{"compound": "LaLuGeN2O2", "space_group": "P3m1", "method": "r2SCAN", "remark": "doubtful: the cell is unstable against strain in DFT", "C11 [GPa]": 146.3, "C12 [GPa]": 77.99, "C13 [GPa]": 76.62, "C33 [GPa]": 233.1, "C44 [GPa]": -15.88}
{"compound": "Zr₂CoPtCu₂Al₂", "space_group": "P4̄m2, No. 115", "method": "r2SCAN", "remark": "doubtful: the cell is unstable against strain in DFT", "C11 [GPa]": 191.6, "C12 [GPa]": 149.9, "C13 [GPa]": 144.5, "C33 [GPa]": 203.9, "C44 [GPa]": -60.20}
{"compound": "VPb", "space_group": "P2₁3, No. 198", "method": "PBEsol", "remark": "doubtful: the cell is unstable against strain in DFT", "C11 [GPa]": 183.0, "C12 [GPa]": 82.43, "C44 [GPa]": -1.12}
{"compound": "fcc elemental tantalum", "method": "LDA", "remark": "doubtful: the cell is unstable against strain in DFT", "C11 [GPa]": 80.85, "C12 [GPa]": 274.8, "C44 [GPa]": 25.22}
{"compound": "Pb₄ZnSe₅", "space_group": "R3̄m, No. 166", "method": "PET-MAD-S 1.6 (machine-learned potential)", "C11 [GPa]": 50.60, "C12 [GPa]": 62.65, "C13 [GPa]": 42.50, "C33 [GPa]": 81.79, "C44 [GPa]": 23.48}
{"compound": "CoAu₅In₂Bi₂", "space_group": "P3m1, No. 156", "method": "PET-OMat-S (machine-learned potential)", "C11 [GPa]": 83.17, "C12 [GPa]": 72.85, "C13 [GPa]": 61.08, "C33 [GPa]": 75.52, "C44 [GPa]": 12.30}
{"compound": "CaRhP", "space_group": "P4₂/mmc, No. 131", "method": "SevenNet-l3i5 (machine-learned potential)", "C11 [GPa]": 202.5, "C12 [GPa]": 17.21, "C13 [GPa]": 18.47, "C33 [GPa]": 32.50, "C44 [GPa]": -10.34}
{"compound": "ScAuS2", "space_group": "R-3m", "method": "PET-OMat-S (machine-learned potential)", "remark": "doubtful: the cell is unstable against strain in DFT", "C11 [GPa]": 124.4, "C12 [GPa]": 73.22, "C13 [GPa]": 61.42, "C33 [GPa]": 81.89, "C44 [GPa]": -94.04}
{"compound": "Au4S3", "space_group": "I41/amd", "method": "PET-OMat-S (machine-learned potential)", "C11 [GPa]": 80.47, "C12 [GPa]": 37.71, "C13 [GPa]": 63.98, "C33 [GPa]": 124.2, "C44 [GPa]": -2.44}
{"compound": "Ta3CoNi2Si3", "space_group": "P3m1", "method": "SevenNet-0 (machine-learned potential)", "C11 [GPa]": 191.3, "C12 [GPa]": 138.7, "C13 [GPa]": 147.6, "C33 [GPa]": 213.6, "C44 [GPa]": -21.75}
{"compound": "LaSn", "space_group": "Pm3̄m, No. 221", "method": "WC", "remark": "doubtful: the cell is unstable against strain in DFT", "C11 [GPa]": -1.41, "C12 [GPa]": 85.89, "C44 [GPa]": -5.98}
{"compound": "MoAl₂", "space_group": "I4/mmm, No. 139", "method": "LDA", "remark": "doubtful: the cell is unstable against strain in DFT", "C11 [GPa]": 123.4, "C12 [GPa]": 219.3, "C13 [GPa]": 119.4, "C33 [GPa]": 225.4, "C44 [GPa]": 85.49}
{"compound": "LuPd₂Sb", "space_group": "Fm3̄m, No. 225", "method": "HSE06", "remark": "doubtful: the cell is unstable against strain in DFT", "C11 [GPa]": 112.8, "C12 [GPa]": 120.9, "C44 [GPa]": 47.89}
{"compound": "KRhCl₆", "space_group": "R3̄, No. 148", "method": "PBEsol", "C11 [GPa]": 24.12, "C12 [GPa]": 22.03, "C13 [GPa]": 15.89, "C33 [GPa]": 36.93, "C44 [GPa]": 12.35}
{"compound": "InB4N2As3", "space_group": "R3m", "method": "PET-OMat-S (machine-learned potential)", "C11 [GPa]": 161.8, "C12 [GPa]": 117.7, "C13 [GPa]": -0.67, "C33 [GPa]": -4.65, "C44 [GPa]": 2.42}
{"compound": "CsCuBr₂I", "space_group": "I4/mmm, No. 139", "method": "r2SCAN", "remark": "doubtful: the cell is unstable against strain in DFT", "C11 [GPa]": 31.16, "C12 [GPa]": 5.24, "C13 [GPa]": 4.43, "C33 [GPa]": 28.18, "C44 [GPa]": 5.31}
{"compound": "LaPt₂Ga₂", "space_group": "P4/nmm, No. 129", "method": "r2SCAN", "remark": "doubtful: the cell is unstable against strain in DFT", "C11 [GPa]": 149.8, "C12 [GPa]": 86.62, "C13 [GPa]": 130.6, "C33 [GPa]": 153.4, "C44 [GPa]": 43.15}
{"compound": "IrPdSi", "space_group": "P4/nmm", "method": "SevenNet-l3i5 (machine-learned potential)", "C11 [GPa]": 249.2, "C12 [GPa]": 249.4, "C13 [GPa]": 163.9, "C33 [GPa]": 414.6, "C44 [GPa]": 19.02}
{"compound": "Co₄PtSi₅", "space_group": "P4/m, No. 83", "method": "SevenNet-l3i5 (machine-learned potential)", "C11 [GPa]": 233.7, "C12 [GPa]": 232.0, "C13 [GPa]": 160.3, "C33 [GPa]": 290.9, "C44 [GPa]": -81.81}
{"compound": "W₂CoPtNi₂", "space_group": "P4mm, No. 99", "method": "PBEsol", "C11 [GPa]": 467.8, "C12 [GPa]": 160.9, "C13 [GPa]": 220.9, "C33 [GPa]": 344.7, "C44 [GPa]": 155.3, "Poisson's ratio (Voigt–Reuss–Hill average)": 0.329}
{"compound": "HfTiZn₄Al₆", "space_group": "I4̄2m, No. 121", "method": "PET-MAD-S 1.6 (machine-learned potential)", "C11 [GPa]": 173.7, "C12 [GPa]": 25.91, "C13 [GPa]": 52.15, "C33 [GPa]": 202.5, "C44 [GPa]": -32.87}
{"compound": "CsCl-type InLa", "method": "PET-MAD-S 1.6 (machine-learned potential)", "C11 [GPa]": 38.14, "C12 [GPa]": 44.93, "C44 [GPa]": 27.43}
{"compound": "Ag3Sn", "space_group": "Fm-3m", "method": "SevenNet-l3i5 (machine-learned potential)", "C11 [GPa]": 68.91, "C12 [GPa]": 82.45, "C44 [GPa]": 21.13}
{"compound": "PbZn₃Te₄", "space_group": "I4̄2m, No. 121", "method": "r2SCAN", "C11 [GPa]": 54.78, "C12 [GPa]": 35.29, "C13 [GPa]": 35.41, "C33 [GPa]": 50.14, "C44 [GPa]": -2.32}
{"compound": "Sr₂STe", "space_group": "P4/nmm, No. 129", "method": "r2SCAN", "remark": "doubtful: the cell is unstable against strain in DFT", "C11 [GPa]": -129.8, "C12 [GPa]": 202.2, "C13 [GPa]": 18.35, "C33 [GPa]": 50.82, "C44 [GPa]": 4.94}
{"compound": "Pd₄NiCuGa₂", "space_group": "P4/mmm, No. 123", "method": "PBEsol", "remark": "doubtful: the cell is unstable against strain in DFT", "C11 [GPa]": 306.5, "C12 [GPa]": 85.73, "C13 [GPa]": 165.4, "C33 [GPa]": 254.6, "C44 [GPa]": 90.45}
{"compound": "Na₂InScSe₄", "space_group": "I4̄, No. 82", "system": "keeping the Na₂InGaSe₄ lattice", "method": "PET-OMAD-S+D3(BJ) (machine-learned potential)", "remark": "doubtful: it relaxed to a cell whose proportions differ from the given one's by over 8%", "C11 [GPa]": 74.31, "C12 [GPa]": 45.37, "C13 [GPa]": 24.69, "C33 [GPa]": 19.54, "C44 [GPa]": 6.82}
{"compound": "CsIF₂", "space_group": "P6₃/mmc, No. 194", "method": "BEEF-vdW", "C11 [GPa]": 15.17, "C12 [GPa]": 8.81, "C13 [GPa]": 10.16, "C33 [GPa]": 17.57, "C44 [GPa]": -0.73}
{"compound": "Ti₂NiLi₅", "space_group": "I4/mmm, No. 139", "method": "PBEsol", "remark": "doubtful: the cell is unstable against strain in DFT", "C11 [GPa]": 41.58, "C12 [GPa]": 83.61, "C13 [GPa]": 22.32, "C33 [GPa]": 71.45, "C44 [GPa]": 21.37}
{"compound": "Sn₄STe₃", "space_group": "R3m, No. 160", "system": "keeping the Ge₄STe₃ lattice", "method": "PBEsol", "C11 [GPa]": 107.6, "C12 [GPa]": 50.10, "C13 [GPa]": 81.43, "C33 [GPa]": 77.57, "C44 [GPa]": 72.86}
{"compound": "InCuTiCl6", "space_group": "P312", "method": "SevenNet-l3i5 (machine-learned potential)", "remark": "doubtful: the cell is unstable against strain in DFT", "C11 [GPa]": 27.78, "C12 [GPa]": 24.22, "C13 [GPa]": 11.21, "C33 [GPa]": 18.22, "C44 [GPa]": 3.82}
{"compound": "IrAg", "space_group": "Pm3̄m, No. 221", "method": "r2SCAN", "remark": "doubtful: the cell is unstable against strain in DFT", "C11 [GPa]": 164.8, "C12 [GPa]": 227.7, "C44 [GPa]": 124.1}